Computed values

When tetragonal VWCo2Sb2 in P-4m2 is calculated with MACE-MPA-0 (machine-learned potential), the volume is 17 Å³/atom. We ran HSE06 on hafnium lead carbide MAX phase and found that its volume is 18 Å³/atom. When tetragonal Zn2Ag2Al in I4/mmm is calculated with PET-MAD-S 1.6 (machine-learned potential), the volume is 16 Å³/atom. When RbBa2TaO5 in Immm (-1.6% biaxial strain in the (010) plane) is calculated with r2SCAN, the volume is 17 Å³/atom.